1. famatinite-type In<sub>0.25</sub>Ga<sub>0.75</sub>N (100), 6.9-Å-thick slab: r2SCAN+rVV10 E<sub>vac</sub> − E<sub>VBM</sub> 5.1 eV
2. LiCaBi (100) in Pnma, 11.5-Å-thick slab: DFT-r2SCAN (remark: doubtful: the cell's symmetry or starting geometry may have kept it from a lower structure) E<sub>vac</sub> − E<sub>VBM</sub> 3.5 eV
3. SrAuP (11-20) in P6<sub>3</sub>/mmc, 8.6-Å-thick slab: DFT-HSE06 E<sub>vac</sub> − E<sub>VBM</sub> 3.8 eV
4. CdO, (101)-oriented film, approximately 10 Å thick: DFT-r2SCAN E<sub>vac</sub> − E<sub>VBM</sub> 5.9 eV
5. SrCuAs (11-20) in P6<sub>3</sub>/mmc, 4.2-Å-thick slab: WC E<sub>vac</sub> − E<sub>VBM</sub> 3.2 eV
6. Cd<sub>2</sub>P<sub>3</sub>I (010) in C2/c, 4.6-Å-thick slab: BEEF-vdW E<sub>vac</sub> − E<sub>VBM</sub> 4.6 eV
7. SrGeOSe<sub>2</sub> (100) in P2<sub>1</sub>2<sub>1</sub>2<sub>1</sub>, 9.3-Å-thick slab: r2SCAN+rVV10 E<sub>vac</sub> − E<sub>VBM</sub> 5.6 eV
8. BeTl2SiTe4, (100) film, about 8 Å thick (on the ordered crystal's own axes), with S for the outermost Te: DFT-PBEsol E<sub>vac</sub> − E<sub>VBM</sub> 5.8 eV
9. Na<sub>2</sub>TiO<sub>3</sub> (001) in C2/c, 7.5-Å-thick slab: DFT-PBEsol E<sub>vac</sub> − E<sub>VBM</sub> 5.0 eV
10. Ge3N4, (0001) film, about 8 Å thick, with Sb for the outermost N: DFT-r2SCAN E<sub>vac</sub> − E<sub>VBM</sub> 5.3 eV
11. CaPb<sub>2</sub>Te<sub>3</sub>, (010)-oriented film, t ≈ 10 Å, outermost Ca atoms replaced with Ba: DFT-HSE06 E<sub>vac</sub> − E<sub>VBM</sub> 4.3 eV
12. GaO (010) in Immm, 9.9-Å-thick slab: SCAN+rVV10 E<sub>vac</sub> − E<sub>VBM</sub> 5.5 eV